(001)-oriented Ti2W surface (I4/mmm, No. 139) by PBE → surface formation energy 1.4 J/m2